First-principles data

Nb2Ge (I4/mcm, No. 140), Ti incorporated on the Nb sublattice, on 1 of 16 sublattice sites by HSEsol → mean density of states in a window of roughly ±0.4 eV centred on EF 0.524 states/eV per atom
Y4Pd12PS15 (R32, No. 155) by PBEsol → mean density of states in a window of roughly ±0.4 eV centred on EF 0.278 states/eV per atom
Ti3ZnCN (P-3m1, No. 164) by vdW-DF2 → mean density of states in a window of roughly ±0.4 eV centred on EF 0.514 states/eV per atom
Mg4Zn3 (R-3), neutral Zn vacancy, 28-atom cell by r2SCAN+rVV10 → mean density of states in a window of roughly ±0.4 eV centred on EF 0.289 states/eV per atom
TaNbPt14 (P4/mmm) by SCAN → mean density of states in a window of roughly ±0.4 eV centred on EF 0.811 states/eV per atom
Pt2Ag (P3), neutral Ag vacancy (next to 5 Ag and 7 Pt), 36-atom cell by optB88-vdW → mean density of states in a window of roughly ±0.4 eV centred on EF 0.879 states/eV per atom
Hf5Te4 (I4/m, No. 87), Sr incorporated on the Hf sublattice (13-fold site), on 1 of 15 sublattice sites by HSE06 → mean density of states in a window of roughly ±0.4 eV centred on EF 0.454 states/eV per atom
MgIrP (P31m, No. 157), neutral interstitial O atom, supercell size: 27 atoms by r2SCAN+rVV10 → mean density of states in a window of roughly ±0.4 eV centred on EF 0.232 states/eV per atom
Ti2PdSiGe (Pmc2_1, No. 26) by HSE06 → mean density of states in a window of roughly ±0.4 eV centred on EF 0.391 states/eV per atom, energy relative to the composition-weighted average of Ti2PdSi2 and Ti2PdGe2 in their P4/mbm forms 2.201 meV atom⁻¹
Ca3Mg2Al (P2/m) by r2SCAN → mean density of states in a window of roughly ±0.4 eV centred on EF 0.649 states/eV per atom
Mg5RhAg (P4/mmm), Au substituting for Ag, 1 in 4 by r2SCAN → mean density of states in a window of roughly ±0.4 eV centred on EF 0.385 states/eV per atom
Fe2PtNi5 (R3m), Ru substituting for Fe (next to 6 Fe and 6 Ni), 25% Ru by r2SCAN → mean density of states in a window of roughly ±0.4 eV centred on EF 1.038 states/eV per atom, spin polarisation in the vicinity of the Fermi level -59.52 %, total spin moment ms of the cell 16.64 μ_B, largest single-site spin moment (m_max) 3.044 μ_B
B2 RuAl (Pm-3m), Sb substituting for Al, 6.25% Sb by PBEsol → mean density of states in a window of roughly ±0.4 eV centred on EF 0.713 states/eV per atom
Hf5Zr2C3N4 (Cm, No. 8), Se incorporated on the N sublattice (site 3 of 4), on 1 of 12 sublattice sites by HSE06 → mean density of states in a window of roughly ±0.4 eV centred on EF 0.209 states/eV per atom
Rb3As2 (C2/c, No. 15), neutral interstitial Li atom, supercell size: 30 atoms by PBEsol → mean density of states in a window of roughly ±0.4 eV centred on EF 0.734 states/eV per atom
V2CuAl (P4/mmm, No. 123) by HSE06 → mean density of states in a window of roughly ±0.4 eV centred on EF 0.633 states/eV per atom
Ru2RhAl3 (P4/mmm, No. 123), Mn incorporated on the Rh sublattice, on 1 of 4 sublattice sites by r2SCAN+rVV10 → mean density of states in a window of roughly ±0.4 eV centred on EF 0.501 states/eV per atom, spin polarisation in the vicinity of the Fermi level -7.71 %, total spin moment ms of the cell 3.848 μ_B, largest single-site spin moment (m_max) 3.629 μ_B
Mg3YCu3 (P6_3/m, No. 176) by SOGGA → mean density of states in a window of roughly ±0.4 eV centred on EF 0.464 states/eV per atom
La2AuCu2 (P4/mbm, No. 127), neutral Au vacancy defect, supercell size: 30 atoms by mBEEF → mean density of states in a window of roughly ±0.4 eV centred on EF 0.757 states/eV per atom
Si7C5Ge2 (Imm2, No. 44), P incorporated on the Ge sublattice, on 1 of 4 sublattice sites by LDA → mean density of states in a window of roughly ±0.4 eV centred on EF 0.105 states/eV per atom
Pt2Pd (I4/mmm), Co substituting for Pt, 1 in 18 by SCAN+rVV10 → mean density of states in a window of roughly ±0.4 eV centred on EF 1.344 states/eV per atom, spin polarisation in the vicinity of the Fermi level -9.96 %, largest single-site spin moment (m_max) 2.393 μ_B
Ti10Ge3Si3 (Amm2, No. 38), neutral Si vacancy defect (site 2 of 2), supercell size: 32 atoms by r2SCAN → mean density of states in a window of roughly ±0.4 eV centred on EF 0.773 states/eV per atom
PtZn3 (Pm-3m, No. 221), neutral Zn on the Pt site, supercell size: 32 atoms by MGGAC → mean density of states in a window of roughly ±0.4 eV centred on EF 0.277 states/eV per atom
CaZn2Sn2 (P4/nmm, No. 129), neutral Sn on the Ca site, supercell size: 30 atoms by PBEsol → mean density of states in a window of roughly ±0.4 eV centred on EF 0.274 states/eV per atom
Sc2RhZn (Fm-3m, No. 225), neutral Rh vacancy defect, supercell size: 32 atoms by r2SCAN+SOC → mean density of states in a window of roughly ±0.4 eV centred on EF 0.598 states/eV per atom
A15 V3Ge (Pm-3n), In substituting for V, 1 in 24 by r2SCAN+rVV10 → mean density of states in a window of roughly ±0.4 eV centred on EF 0.909 states/eV per atom
MgAu6In (P-6m2, No. 187), neutral native In interstitial, supercell size: 24 atoms by HSEsol → mean density of states in a window of roughly ±0.4 eV centred on EF 0.209 states/eV per atom
η-Ti3N2 (R-3m), O substituting for N, 1 in 14 by WC → mean density of states in a window of roughly ±0.4 eV centred on EF 0.532 states/eV per atom
TiCr2 (Fd-3m, No. 227), Y incorporated on the Cr sublattice, on 1 of 16 sublattice sites by r2SCAN → mean density of states in a window of roughly ±0.4 eV centred on EF 0.769 states/eV per atom
A15 Nb3Si (Pm-3n, No. 223), Pd incorporated on the Nb sublattice, on 1 of 24 sublattice sites by vdW-DF3-opt1 → mean density of states in a window of roughly ±0.4 eV centred on EF 0.898 states/eV per atom
Co5B2Si (Fmmm), Ir substituting for Co (3-fold site), 1 in 20 by HSE06 (remark: doubtful: the cell isn't fully relaxed) → mean density of states in a window of roughly ±0.4 eV centred on EF 0.163 states/eV per atom, spin polarisation in the vicinity of the Fermi level 17.58 %, total spin moment ms of the cell 28.05 μ_B, largest single-site spin moment (m_max) 1.747 μ_B
Zr2InN MAX phase, W incorporated on the Zr sublattice, on 1 of 16 sublattice sites by MS-PBEl → mean density of states in a window of roughly ±0.4 eV centred on EF 0.407 states/eV per atom